Simulation summary

compound & space group & case & functional & remark & result \\
\hline
Ti & P63/mmc & open step along [1-100] on the (0001) surface, unreconstructed, one layer high, from the vicinal (11-27) surface with terraces 5.1 Å wide, mean of two alternating steps & PBEsol & the same calculation in r2SCAN+rVV10 missed its lab check & formation energy per step-edge period 560 meV; step formation energy β per unit length 111.5 meV/Å \\
OH-terminated α-cristobalite SiO2(101) bearing 4.9 single Si–OH groups per square nanometer & - & C atom (in a molecule with no bond to the surface; bonded to N and 3 C; one of 2 alike) of intact adsorbed W(NtBu)2(NMe2)2, adsorption density 0.61 nm⁻² & r2SCAN+rVV10 & - & interatomic distance between bonded C and N atoms 1.45 angstrom; d_C-C 1.53 angstrom; vertical offset Δz from the highest non-H atom of the pre-adsorption surface 2.7 angstrom \\
Si(OEt)4 adsorbed on a free monolayer of MoS2, with one top S in 16 missing & - & molecular adsorbate, areal density 0.72 nm⁻² & r2SCAN+rVV10 & - & shortest nonbonded distance from H of the adsorbed species to S of the substrate surface 2.84 angstrom \\
3C-gallium phosphide & - & sulfur-on-phosphorus substitution neighboring hydrogen at an interstitial site (S_P–H_i), charge state 0, C_3v symmetry & RPBE at r2SCAN's lattice & - & H-Ga bond distance at the defect in the 64-site cell with one k-point 1.647 angstrom; average S–Ga bond length (3 bonds of the defect S, 64-site supercell, single k-point) 2.378 angstrom \\
amorphous In-Zn-O with In:Zn = 1:1 & - & O atom (bonded to 3 In and 1 Zn; 3.98 Å from the defect) at interstitial H (charge +1; as a hydroxyl; nearest metals Zn at 2.5 Å, Zn at 2.5 Å, In at 2.7 Å, In at 3.0 Å and In at 3.0 Å) & HSE06 on r2SCAN geometries & such values missed their lab check; a learned potential made the glass; the sign means little, as η is near 1 & NQCC C_Q for ¹⁷O -1.22 MHz \\
monoclinic HfO2 & P21/c & Si on Hf's site next to interstitial Cu, charge 0, spin 1/2, about C1 symmetry, nucleus: O with 1 Si at 1.64 Å and 2 Hf at 2.10 to 2.17 Å, 3.36 Å from the atom with the most spin & HSE06 & - & p-projected spin magnetization within the atom's PAW sphere 0.027 electrons \\
amorphous In-Zn-O with In:Zn = 5:1 & - & O atom (of a hydroxyl; neighbours In at 2.10 Å (which has 4 O), In at 2.29 Å (6 O), In at 2.38 Å (6 O); H at 1.002 Å; 1.0 Å from the defect) at interstitial H (charge +1; as a hydroxyl; nearest metals In at 2.5 Å, In at 2.7 Å, In at 2.8 Å, In at 2.8 Å and In at 2.9 Å), broadening = 1 eV, energy calibrated to expt. ZnO peak & r2SCAN with a full core hole & such values missed their lab check; a learned potential made the glass & photon energy at which the O K-edge absorption cross section first reaches 0.25 Mb 533.07 eV; center of gravity of the O K-edge absorption from 528 to 548 eV 539.18 eV; 1st peak energy in O K-XANES (of 2 peaks) 534.4 eV; O K-edge XAS peak position (peak 2 of 2) 539.0 eV \\
bare amorphous InGaZnO4 & - & band of the Al-O stretch of O bonded to Al and two Zn (one mode per cell) at the reacting site after the step AlMe2* → AlMe* + Me* (earlier: AlMe3 monomer dissociates at its bond to Me), 1.2 nm² cell & rev-vdW-DF2 & such values missed their lab check in r2SCAN+rVV10; one small patch, and a learned potential made the glass; the product may have lower forms & harm. freq. 808 cm-1 \\
molybdenum & Im-3m & freestanding 1.95-nm-diameter nanowire oriented along the [100] direction, 60-atom repeat unit, axial transport at 300 K & RPBE on rescaled r2SCAN geometries & not checked against measurements & ballistic conductance for a Fermi level shift of -0.2 eV 33.8 G₀; ballistic conductance for a Fermi level shift of -0.1 eV 35.1 G₀; ballistic conductance for a Fermi level shift of +0.1 eV 30.4 G₀; ballistic conductance for a Fermi level shift of +0.2 eV 36.2 G₀ \\
solid Cd(diglyme)(hfac)2 & - & molecular crystal, space group P-1, 4 formula units per primitive cell & rev-vdW-DF2 & this method missed its lab check on differences between like compounds; this functional's sublimation energies depend on the pseudopotentials & static-lattice sublimation energy 138.1 kJ/mol; latent heat of sublimation at 298 K 132.0 kJ/mol; E_coh (relative to isolated molecules at the in-crystal geometry) 148.2 kJ/mol; intramolecular energy change on going from the crystal conformation to the relaxed gas-phase conformation -10.0 kJ/mol \\
a Ge dangling bond (backed by two Ge and one Si) near the interface of SiO2 on relaxed Si0.25Ge0.75(001) & - & 0.5 Å into the Si0.25Ge0.75 from interface 2, total charge 0, reaction: Ge• + HF → Ge-F + H & HISS & one path at one site in one model; the released atom ends up bonded, not free; not checked against measurements & energy of the initial state with respect to the neutral dangling bond plus free HF 0.00 eV; apparent activation energy relative to the separated neutral dangling bond and gas-phase HF 1.41 eV; relative energy of the final state (zero: separated neutral dangling bond and HF gas molecule) -0.18 eV \\
otherwise H-covered 4H-SiC(0001) with bilayer steps & - & reaction H(g) + NH2* → NH* + H2(g) (abstraction by a radical) at a surface C atom at a step's edge, a neighbouring C bears H, 2.62 nm² cell & transition-state theory on ωB97M-V//r2SCAN+rVV10 & r2SCAN+rVV10 missed its lab check on barriers & log10 r (r in s⁻¹ per free site), from the gas phase at 1 Torr and 1100 °C 4.3; log10 r (r in s⁻¹ per free site), from the gas phase at 1 Torr and 1350 °C 4.5; log10 r (r in s⁻¹ per free site), from the gas phase at 1 Torr and 1600 °C 4.6 \\
tantalum disilicide & P6_222 & migration of the chlorine interstitial & r2SCAN+rVV10 on rescaled r2SCAN geometries & not checked against measurements & migration barrier for 3D diffusion without ZPE correction 0.91 eV; energy barrier to diffusion in 3D with zero-point vibrational energy from r2SCAN 0.89 eV \\
bare rutile SnO2(110) & - & ordered monolayer of the carboxylic acid C5H10O2 (R-COOH → RCOO* + H*, R = butyl, H* on a surface anion), 4.66 molecules per nm², 2 per cell & rev-vdW-DF2 & this kind of calculation missed its lab check; sensitive to the slab's thickness; not every molecule is bonded to the surface; protons moved, so the layer isn't quite the equation's product & height of the monolayer's topmost atom above that of the uncoated surface, excluding hydrogen atoms 6.0 angstrom \\
isolated Si adatom on the bare TaC(100) surface & - & - & r2SCAN+rVV10 & not checked against measurements & E_ads (vs. isolated atom, negative = bound) -4.729 eV \\
zinc-blende Si0.5Ge0.5 & - & germanium vacancy neighboring hydrogen at an interstitial site (V_Ge–H_i), alloy with ordered site occupancy, spin-only moment 0 μ_B at charge state -1, 1 μ_B at charge state -2 & HISS & the same atoms are lower as another defect; the spin is unsure & ΔQ in the one-dimensional configuration coordinate diagram (-1/-2) 5.00 amu^½ Å; largest single-atom relaxation between charge states -1 and -2 0.47 angstrom \\
hydroxylated wurtzite ZnO(0001), with 5.6 bridging OH per nm² & - & Cl atom (bonded to Zn of the surface) of reacted Si2Cl6 (split into Cl5Si2 (on O) and Cl (on Zn)), coverage 0.92 per nm² & r2SCAN on r2SCAN+rVV10 geometries & the slab has an unscreened polarization field; other products may be lower & Bader atomic charge q(Cl) in the electronic ground state -0.68 e; final-state partial charge on Cl from Bader analysis, including the charge of the core hole 0.01 e; Bader electron gain ΔN of the adsorbate in response to core ionization (overestimates the transferred charge) 0.25 \\
a-Al2O3 functionalized with OH at 7.2 groups/nm² & - & Ru atom (in a molecule with no bond to the surface; bonded to 10 C) of intact adsorbed (benzene)(1,3-cyclohexadiene)ruthenium, adsorption density 0.90 nm⁻² & HSE06 ΔSCF on r2SCAN+rVV10 geometries & its lab check passed, but had no case like this; one small patch, and a learned potential made the glass; the surface is metastable, as it has a lower form; its calibration, in a metal, may not carry over; less sure for a transition metal in a compound & Ru 3d5/2 binding energy (referenced to the vacuum level of the adsorbate-free surface, calibrated to one measured line) 284.74 eV \\
wurtzite AlN & P63mc & S on N's site next to Zr on Al's site, charge 0, spin 1, about C3v symmetry, nucleus: S with 3 Al at 2.19 Å and 1 Zr at 2.43 Å, part of the defect, 2.43 Å from the atom with the most spin & DD-PBE0 on HSE06 geometries & the isotropic part lacks core polarization & isotropic component of the sulfur-33 hyperfine interaction -11.1 MHz; anisotropic ³³S hyperfine parameter b (A∥ = a + 2b) -0.58 MHz \\
amorphous Y2Si2O7 & - & one Ne atom, at one cell's lowest site, centred 2.5 Å from the nearest atom of the undisturbed glass, closest contact Ne to O 2.56 Å & r2SCAN+rVV10 & not checked against measurements; a learned potential made the glass & solution energy E_sol (gas-phase reference, negative = bound) 0.00 eV; change in zero-point energy on dissolution 0.03 eV \\
gas-phase abstraction Ir(cod)Cp + OH → Ir(cyclo[CH2CH2CHCHCH2CHCHCH])Cp + H2O & - & cod: 1,5-cyclooctadiene & transition-state theory with Eckart tunneling on PW6B95-D3(BJ)//ωB97X-D3(BJ) & not checked against measurements; overstated, as the saddle lies below the reactants & base-10 logarithm of the limiting high-pressure rate constant k_∞ in cm³ molecule⁻¹ s⁻¹ at 100 °C -10.0; base-10 logarithm of the limiting high-pressure rate constant k_∞ in cm³ molecule⁻¹ s⁻¹ at 200 °C -10.6; base-10 logarithm of the limiting high-pressure rate constant k_∞ in cm³ molecule⁻¹ s⁻¹ at 300 °C -11.1; base-10 logarithm of the limiting high-pressure rate constant k_∞ in cm³ molecule⁻¹ s⁻¹ at 400 °C -11.3 \\
Ta & Im-3m & randomly placed Mg atoms on Ta sites, 3.0 per 100 lattice sites, atoms at rest, averaged over directions & PBEsol + Kubo-Greenwood & - & ρ_res 15.9 uOhm cm; concentration-normalised residual resistivity of the defects 5.3 μΩ cm per % of sites \\
2H-MoS2 (space group P63/mmc) with Se replacing 1% of the S atoms (3.7×10²⁰ cm⁻³) & - & periodically doped bulk layered solid, neutral dopants, cell held at the pristine r2SCAN+rVV10 size and shape, no spin-orbit interaction & LAK on r2SCAN+rVV10 geometries & not checked against measurements & energy of the K conduction-band valley above the conduction-band minimum (undoped host) 0.038 eV; variation with doping of E_c,K − E_CBM 0.009 eV \\
amorphous In-Ga-O with In:Ga = 1:5 & - & Ga atom (neighbours O at 1.83, 1.85 and 1.87 Å; H at 1.52 Å; nearest metal Ga at 2.83 Å; 1.52 Å from the defect) at an O vacancy holding two H (charge 0; as two H on metals; the missing O was bonded to 3 Ga; nearest metals Ga at 1.9 Å, Ga at 1.9 Å, Ga at 2.1 Å, Ga at 3.1 Å and Ga at 3.6 Å) & r2SCAN ΔSCF & not checked against measurements; a learned potential made the glass & Ga 2p core-level binding energy shift relative to the Ga average in the defect-free film -0.47 eV \\
a-In–Ga–Zn–O with cation ratio In:Ga:Zn = 2:1:1 & - & O atom (neighbours Ga at 1.91 Å (which has 4 O), Zn at 1.96 Å (4 O), In at 2.24 Å (6 O), In at 2.33 Å (6 O); 2.3 Å from the defect) at an O vacancy (charge +2; the missing O was bonded to 1 In and 2 Ga; nearest metals In at 2.0 Å, Ga at 2.6 Å, Ga at 2.7 Å, Zn at 3.1 Å and Zn at 3.3 Å), broadening = 1 eV, energy calibrated to expt. ZnO peak & r2SCAN with half a core hole & such values missed their lab check; a learned potential made the glass & O K-edge XAS peak position (5th of 5 peaks) 545.5 eV \\
gaseous Sc(SH)3 & - & name: tris(sulfanyl)scandium & binary-encounter-Bethe (BEB) theory on G0W0 levels//ωB97X-D3(BJ) & not checked against measurements & total ionization cross section at an incident electron energy of 12 eV 1.38 Å²; total ionization cross section at an incident electron energy of 15 eV 4.14 Å²; total ionization cross section at an incident electron energy of 20 eV 8.32 Å²; total ionization cross section at an incident electron energy of 30 eV 13.3 Å²; total ionization cross section at an incident electron energy of 50 eV 16.4 Å²; total ionization cross section at an incident electron energy of 70 eV 16.6 Å² \\
the reaction Ni(CH2CHCH)* → Ni* + CH2CHCH* on Al-terminated Ni2Al3(10-11) & - & - & optB88-vdW//rev-vdW-DF2 & the same calculation in rev-vdW-DF2 missed its lab check & E_TS − E_IS, with the adsorbed reactant as initial state 0.51 eV \\
Nb substituting for one Ru atom at a depth of 2.3 Å in Ru(10-11) & - & - & r2SCAN+rVV10 on rescaled rev-vdW-DF2 geometries & the same calculation in rev-vdW-DF2 missed its lab check on pure metals & E_sub (Nb replacing Ru, solid Nb and Ru as references) -0.95 eV; energy of segregation from the corresponding site 4.4 Å deep to this site (negative if favorable) -0.30 eV \\
CH3OH(ads) on O-precovered Ir(111) with an O areal density of 9.7 × 10^14 cm⁻² & - & slab cell with a surface area of 1.03 nm² & optB88-vdW//rev-vdW-DF2 & the same calculation in rev-vdW-DF2 missed its lab check on clean surfaces; the layer rearranges into a higher form than its reference, and a lower one may exist; the search may have missed a lower arrangement of the layer & surface binding energy of the adsorbate, E_b (negative if bound) -0.66 eV; adsorption energy difference from the bare surface (positive if weaker) 0.06 eV \\
MoP & P-6m2 & free-standing 1.13 nm thick (11-20) film, 7 atomic layers, with 5.6 Cl atoms/nm² adsorbed in an ordered layer on the top face & PBEsol on rescaled r2SCAN geometries & not checked against measurements; the adsorbed atoms are so close that they probably repel and overlap & E_ads per Cl atom (vs. ½ Cl2, negative = exothermic, ZPE excluded) -2.70 eV \\
amorphous In-Zn-O with In:Zn = 1:5 & - & O atom (bonded to 1 In and 3 Zn; 2.56 Å from the defect) at interstitial H (charge -1; as H on metal; nearest metals In at 1.8 Å, Zn at 1.8 Å, Zn at 2.8 Å, Zn at 2.9 Å and Zn at 3.0 Å) & r2SCAN & not checked against measurements; a learned potential made the glass; usually not the lowest form at this charge; without the cell's charged background, about 0.2 eV higher per unit of positive charge; with the core hole its sign may differ & initial-state O 1s core-level binding energy shift relative to the O average in the defect-free film -0.22 eV; O 1s BE shift (initial state only, same atom, defective minus pristine) -0.15 eV \\
SiH3 on the Co/Si-terminated (100) surface of CoSi at an initial CH2CHCH2 coverage of 3.4 nm⁻² & - & slab cell with a surface area of 1.17 nm² & r2SCAN+rVV10//rev-vdW-DF2 & the same calculation in rev-vdW-DF2 missed its lab check on clean surfaces; the layer rearranges into a higher form than its reference, and a lower one may exist; the slab's lower magnetic state isn't used & ΔE_f [SiH4(g)/H2(g) reference] -1.09 eV; adsorption energy difference from the bare surface (positive if weaker) 0.36 eV \\